SiB2O5 (space group P1) by r2SCAN+rVV10 => total magnetic moment per atom 0.00 μB/atom
tetragonal In1 Na1 Te2 (space group I4/mcm) by r2SCAN+rVV10 => static k value 19.0
B33 HfPt (space group Cmcm) by phonons alone in r2SCAN, at 300 K => electron mean free path λ at 300 K (r2SCAN) 9.6 nm
hexagonal Ba1 Ni2 O6 Ra1 (space group P-6m2) by r2SCAN+U => total magnetic moment per atom 0.00 μB/atom
triclinic Cd1 In37 Rh5 Zn1 (space group P1) by r²SCAN => average interband ε2 from 800 to 2500 nm 83.1, ⟨σ_abs⟩/V over the 700–1350 nm band for a small sphere in H₂O 2.5 μm² per μm³, ⟨σ_abs⟩/V over the 400–700 nm band for a small sphere in H₂O 10.1 μm² per μm³
LuMgF5 (space group C2/c) by HSE06 => computed Eg^dir 9.38 eV
InGaHfS5 (space group P-3m1) by r2SCAN+rVV10 => total magnetic moment per atom 0.00 μB/atom
rhombohedral Li1 O2 Ta1 (space group R3m) by HSE06 => computed E_gap 2.70 eV